{"formula": "CdMn₂O₄ (cadmium manganite)", "sg": "I4₁/amd", "xc": "r2SCAN+U", "magnetisation [T]": 0.00, "lead of parallel spins over the best other order [meV per magnetic atom]": -36}